{"formula": "monoclinic FeGeS", "sg": "P21/c, #14", "xc": "r²SCAN", "remark": "without LO-TO splitting", "highest phonon wavenumber at q = 0 (without LO–TO splitting) [cm⁻¹]": 419}
{"formula": "PrPd5Zn2", "sg": "I4/mmm", "xc": "GGA-PBEsol", "crystal density [g/cc]": 10.53, "electronic DOS g(E_F) [per eV per atom]": 0.35}